crystal	method	remark	result
amorphous Al53Si47 oxide	r2SCAN+rVV10	a learned potential made the glass	density (d) 2.658 g/cc; Young's modulus (Y) 96.4 GPa; average cation coordination number 4.19; average bond length d_avg 1.719 Å; formation energy E_f -3.05 eV atom⁻¹
amorphous Co48Fe40B12	r²SCAN	a learned potential made the glass	density (d) 8.042 g/cc; mean coordination number ⟨r⟩ 12.4; average bond length d_avg 2.483 Å; formation energy E_f 0.0371 eV atom⁻¹